Simulation summary

formula, symmetry, system, theory, result
Ga4AlP5, Imm2, -3.6% biaxial strain in the (001) plane, DFT (PBE), longest Al–X distance (X = first-shell neighbor) 2.350 angstrom; relative change in the (001) interplanar spacing 3.061 %
Hf4SSeTe6, -, atomically thin sheet, PBE+D3(BJ), average nearest-neighbour interatomic distance 2.738 angstrom; thickness d from the bottommost to the topmost atom 10.31 angstrom; a-axis lattice constant 3.836 angstrom; b 6.660 angstrom; average distance from the Hf site to its 8 nearest neighbors 3.049 angstrom